DFT results

Zr substituting for Ca (Zr(Ca)) in K2NiF4-type dicalcium silicate (space group I4/mmm, tetragonal) (1 out of 10) was studied in HSE06, where its lattice parameter a equals 3.543 angstrom, its lattice parameter c equals 11.75 angstrom, its mean dopant-site bond length (CN = 9) equals 2.490 angstrom and its change in cell volume per atom equals -0.306 %. A (001)-oriented slab of In2Hf (around 13 Å in thickness) was studied in PBEsol, where its lattice parameter a equals 4.356 angstrom, its lattice parameter b equals 4.356 angstrom, its average nearest-neighbor distance equals 3.009 angstrom and its z_max − z_min of the atomic positions equals 11.80 angstrom. Within r2SCAN, an aluminum-on-bismuth substitution in Y2BiO2 (space group No. 139) (1 out of 5) is found to have a lattice parameter a of 3.843 angstrom, a lattice parameter c of 13.70 angstrom, a mean dopant-site bond length (CN = 20) of 3.754 angstrom and a change in cell volume per atom of 0.287 %. Within r2SCAN, Ag substituting for Fe (Ag(Fe)) (site 1 of 4) in tetragonal Pt3Co7Fe4 (space group P4mm, tetragonal) (12.5% Ag-doped) is found to have a lattice parameter a of 2.769 angstrom, a lattice parameter c of 22.69 angstrom, a mean dopant-site bond length (CN = 8) of 2.606 angstrom and a change in cell volume per atom of 1.845 %. Within r2SCAN, Re substituting for Mo (Re(Mo)) in orthorhombic molybdenum disilicide (space group Pnma, orthorhombic) (25% Re-doped) is found to have a lattice parameter a of 6.088 angstrom, a lattice parameter b of 3.307 angstrom, a lattice parameter c of 8.324 angstrom, a mean dopant-site bond length (CN = 9) of 2.580 angstrom and a change in cell volume per atom of -0.779 %. Within PBEsol, Pd substituting for Ni (Pd(Ni)) in tetragonal NiIr9Fe2 (space group P4/mmm, tetragonal) (1 out of 4) (remark: doubtful) is found to have a lattice parameter a of 3.766 angstrom, a lattice parameter c of 11.30 angstrom, a mean dopant-site bond length (CN = 12) of 2.706 angstrom and a change in cell volume per atom of 1.386 %. Within PBEsol, CeNbO4 (space group I41/a) is found to have a lattice parameter a of 5.309 angstrom, a lattice parameter c of 11.21 angstrom, a density ρ of 6.242 g/cm^3, an average nearest-neighbor distance of 1.969 angstrom and a minimum interatomic distance of 1.879 angstrom. Within r2SCAN, Cu substituting for Au in Ti6PtAu (space group Pm-3) (1 in 4) is found to have a lattice parameter a of 5.041 angstrom, a mean dopant-site bond length (CN = 12) of 2.802 angstrom and a change in cell volume per atom of -0.714 %. Within r2SCAN, Cd substituting for Si (Cd(Si)) in fluorite-type cobalt disilicide (6.25% Cd-doped) is found to have a lattice parameter a of 5.373 angstrom, a mean dopant-site bond length (CN = 4) of 2.446 angstrom and a change in cell volume per atom of 3.333 %. Within PBEsol, Ni substituting for Mn (Ni(Mn)) (site 1 of 2) in tetragonal Mn3Ge (space group I4/mmm, tetragonal) (1 out of 24) is found to have a lattice parameter a of 3.665 angstrom, a lattice parameter c of 6.979 angstrom, a mean dopant-site bond length (CN = 12) of 2.535 angstrom and a change in cell volume per atom of -0.465 %. Within r2SCAN, Hg substituting for In (Hg(In)) (9-fold site) in tetragonal In3PtLa (space group I4mm, tetragonal) (1 out of 15) is found to have a lattice parameter a of 4.512 angstrom, a lattice parameter c of 12.15 angstrom, an average distance from the impurity site to its closest neighbour of 2.691 angstrom and a change in cell volume per atom of -0.298 %. hexagonal Cd3Ag3Mg2 (space group P-6m2, hexagonal) was studied in r2SCAN, where its lattice parameter a equals 6.028 angstrom and its lattice parameter c equals 4.811 angstrom. Within PBEsol, Ir substituting for Co (Ir(Co)) in tetragonal Al4Ni2PtCo (space group P4mm, tetragonal) (1 out of 4) is found to have a lattice parameter a of 2.858 angstrom, a lattice parameter c of 12.15 angstrom, a mean dopant-site bond length (CN = 8) of 2.538 angstrom and a change in cell volume per atom of 1.151 %. Within r2SCAN, In substituting for Ge (In(Ge)) in cubic CoIrGe2 (space group Fm-3m, cubic) (1 out of 16) is found to have a lattice parameter a of 6.055 angstrom, a mean dopant-site bond length (CN = 8) of 2.710 angstrom and a change in cell volume per atom of 1.236 %. Within r2SCAN, trigonal SnAl2Sr3O9 (space group P-3m1, trigonal) is found to have a lattice parameter a of 5.493 angstrom and a lattice parameter c of 6.746 angstrom. Cl substituting for Se (Cl(Se)) (site 2 of 2) in tetragonal Pb4SSe3 (space group P4/mmm, tetragonal) (1 out of 12) was studied in r2SCAN, where its lattice parameter a equals 4.340 angstrom, its lattice parameter c equals 12.27 angstrom, its mean dopant-site bond length (CN = 6) equals 3.173 angstrom and its change in cell volume per atom equals 0.321 %.